At the HSE06 hybrid DFT level, an aluminum–nitrogen defect pair (Al_Sn–N_O) in tetragonal rutile SnO2 (charge -1, spin 1/2, about C2v symmetry, nucleus: Sn with 6 O at 2.04 to 2.07 Å, 4.78 Å from the atom with the most spin) (remark: the isotropic part lacks core polarization) shows an isotropic ¹¹⁹Sn hyperfine coupling a of 31.7 MHz and an axial ¹¹⁹Sn hyperfine coupling b (A∥ = a + 2b) of 0.79 MHz.